Formula  Symmetry  System  Functional  Remark  Result
Sb2SO6  Ccce  -  r²SCAN  -  directionally averaged hole effective mass (harmonic mean) 1.065 m_e; median photon energy of the optical transitions 6.547 eV
Ba2In6Cd  P-3m1  -  r²SCAN  -  cell volume per atom 29.7 Å³ per atom
GaNbCN  P-6m2  -  rVV10  doubtful: it includes the strain energy of another functional's geometry  E_f -0.01 eV atom⁻¹
Be3MoN3  Cmcm, #63  -  GAM  -  density of states within about 0.4 eV of the Fermi energy 0.280 states/eV per atom
Mg5ZnSSe5  R3, #146  -  GGA-PBEsol  -  E_f -1.16 eV atom⁻¹
Al7Bi3As2Sb2  R3m, #160  -  PET-MAD-S 1.6 (machine-learned potential)  -  Hill-averaged shear modulus G_H 28.77 GPa; VRH-averaged elastic modulus E 72.85 GPa; elastic tensor component C11 92.94 GPa; elastic tensor component C12 32.59 GPa; elastic tensor component C13 27.29 GPa; elastic tensor component C33 106.7 GPa
Bi (elemental bismuth)  Pnma, #62  relaxed from P21/m  RPA@r2SCAN  doubtful: it includes the strain energy of another functional's geometry  relative energy E_rel (reference: Pnma structure) 0.25 meV/atom
Co2ScO6  P-31m  -  PET-OMat-S (machine-learned potential)  -  bulk modulus B 162 GPa
Sc4AgHg2In  R-3m, #166  -  r²SCAN  -  density of states within about 0.2 eV of the Fermi energy 0.827 states/eV per atom
CaCoNiGa2  P42/mmc  -  MACE-MPA-0 (machine-learned potential)  -  bulk modulus B 69 GPa
AlB2-type tantalum diboride  -  -  MS2  -  density of states within about 0.2 eV of the Fermi energy 0.327 states/eV per atom; avg. Fermi velocity v_F 9.022 10⁵ m/s
HfNb3O8  R-3m  +2% biaxial strain in the (0001) plane  PET-OMAD-S (machine-learned potential)  -  strain energy 7.750 meV/atom; mean in-plane normal stress in the tension-positive convention 5.838 GPa
Pt2Ni3Pb4  P3m1, #156  -  r²SCAN  -  density of states within about 0.2 eV of the Fermi energy 0.498 states/eV per atom; Hill-averaged shear modulus G_H 39.54 GPa; VRH-averaged elastic modulus E 106.2 GPa; elastic tensor component C11 160.8 GPa; elastic tensor component C12 96.44 GPa; elastic tensor component C13 73.46 GPa
Mo5Cr  C2/m, #12  uniaxial strain ε = -0.5% along [010]  MACE-MPA-0 (machine-learned potential)  -  strain energy 0.455 meV/atom; uniaxial stress (tension positive) -1.931 GPa
Fe6GaIn  P4/mmm  -  SevenNet-0 (machine-learned potential)  -  E_f -0.04 eV atom⁻¹
Sr2SH2  I4/mmm, #139  -  GGA-PBEsol  -  bulk modulus B 47 GPa